[transition-state theory on HSE06-D3(BJ)//r2SCAN+rVV10] hydroxylated α-cristobalite SiO2(101) with 4.9 single silanols per nm², etch step (*O)3SiF + HF(g) + H2O(g) → (*O)2SiF2 + *OH + H2O(g) (HF breaking the Si-O back bond, with H2O as the proton's relay; biaxially strained by +4%), 1.76 nm² supercell (remark: r2SCAN+rVV10 missed its lab check on barriers): log10 of the unimolecular rate constant in s⁻¹ at 25 °C, adsorbed state to transition state = -8.5, log10 of the unimolecular rate constant in s⁻¹ at 250 °C, adsorbed state to transition state = 0.1, log10 of the unimolecular rate constant in s⁻¹ at 600 °C, adsorbed state to transition state = 4.6